UPt2Sn (P63/mmc), +2.4% biaxial strain in the (0001) plane, other dimensions held
functional: PBEsol+SOC
remark: doubtful
N(E) within ~0.2 eV of EF: 1.828 states/eV per atom
highest spin magnetic moment among all atomic sites: 0.763 μ_B
magnitude of the largest atomic orbital magnetic moment: 0.750 μ_B